Calculated properties

r2SCAN on HSE06 geometries gives substitutional Re in cubic C (No. 227) (charge 0, spin 1/2, about D2d symmetry, nucleus: C with 4 C at 1.51 to 1.56 Å, 2.6 Å from the atom with the most spin, mean of 8 alike) (remark: in a test radical the isotropic part was over 25% off the all-electron value) an isotropic ¹³C hyperfine coupling a of 11.2 MHz and an axial ¹³C hyperfine coupling b (A∥ = a + 2b) of 1.51 MHz.

PBEsol on HSE06 geometries gives a pair made of P substituting for C and F substituting for C in 4H-CSi (4H polytype, charge +1, spin 1/2, on the quasi-cubic site of C and the quasi-cubic site of C, about C1 symmetry, nucleus: C with 4 Si at 1.86 to 1.90 Å, 1.86 Å from the atom with the most spin) an isotropic ¹³C hyperfine coupling a of 32.9 MHz, an axial ¹³C hyperfine coupling b (A∥ = a + 2b) of 4.16 MHz and a net spin on the atom (in its Voronoi cell) of 0.059 electrons.